According to TASK on r2SCAN geometries, InGaZnO₄:P (R3m, 11.1% substitution on the In site, [P] = 1.4×10²¹ cm⁻³) (Ga and Zn ordered into separate layers, periodic C_1h impurity centers in the neutral charge state, lattice vectors from r2SCAN before doping, SOC off) (remark: not checked against measurements; another form is close in energy, and other methods may prefer it) has a ΔE on doping of the lowest split VBM level of -0.030 eV, a SW of the lowest VBM sublevel of 14 %, a shift of the second-lowest VBM sublevel (doped − undoped) of 0.029 eV, a spectral weight carried by the second-lowest component of the split valence band maximum of 45 %, a doping-induced shift of the third-lowest level into which the valence band edge splits of 0.082 eV and a spectral weight of the third-lowest VBM-derived level of 28 %.